DFT results

Calculations on trigonal IrAlScO6 (space group No. 163) (at 300 K) with r2SCAN meta-GGA yield a lattice thermal conductivity (a) of 12 W/(m K), a lattice thermal conductivity (b) of 12 W/(m K) and a lattice thermal conductivity (c) of 8.6 W/(m K).